{"compound": "intermetallic SrZn4", "space_group": "I4/mmm, #139", "system": "(110) slab", "method": "r²SCAN", "surface formation energy [J m-2]": 0.9}